DFT results

| crystal | space group | theory | colour CIELAB (L*) | colour CIELAB (a*) | colour CIELAB (b*) | colour CIELAB (C*) |
|---|---|---|---|---|---|---|
| Pd7InBi2 | I4/mmm | r²SCAN | 84 | 0.00 | 6 | 6 |
| Au₈Cu₃Ga₂ | #10 | r²SCAN | 89 | 3 | 13 | 14 |